1. Cd4Zn3S5Te2 (R3m): Stillinger-Weber (force field) (remark: without LO-TO splitting) highest phonon wavenumber at q = 0 (without LO–TO splitting) 431 cm⁻¹
2. ScAgCd2 (Fm-3m), +1.6% biaxial strain in the (111) plane: PBEsol (remark: without LO-TO splitting) highest phonon wavenumber at q = 0 (without LO–TO splitting) 213 cm⁻¹